Computed values

| crystal | space group | method | optical dielectric constant ε_∞ calculated with HSE06 | expt. |
|---|---|---|---|---|
| TiO(SeO3) | Pc | HSE06, on the structure from r2SCAN+rVV10 | 4.29 | - |
| GdAu3O6 | R-3 | HSE06, on the structure from r2SCAN | 5.69 | - |
| NaSbTe2 | Fd-3m | HSE06, on the structure from r2SCAN+rVV10 | 13.86 | - |
| silicon carbide (SiC) | R-3 | HSE06, on the structure from r2SCAN | 4.92 | SiC (phase not stated): electronic permittivity = 6.7 (table mostly at 300 K) |
| La3Ge6N11 | P4bm | HSE06, on the structure from r2SCAN | 5.22 | - |
| CaCd3Ti2Sn2O12 | P1 | HSE06, on the structure from HSEsol | 4.65 | - |
| CaLa2Se4 | I-42d | HSE06, on the structure from HSEsol | 7.52 | - |
| GdMn2O5 | Pbam | HSE06, on the structure from r2SCAN | 5.28 | - |
| Bi2Ti2O7 | Ima2 | HSE06, on the structure from r2SCAN+rVV10 | 5.86 | - |
| Zn2TiGeN4 | I-4 | HSE06, on the structure from r2SCAN | 5.97 | - |
| BeCdZn2P4 | P21 | HSE06, on the structure from r2SCAN | 12.29 | - |
| alpha-lithium metaborate | - | HSE06, on the structure from r2SCAN | 2.46 | - |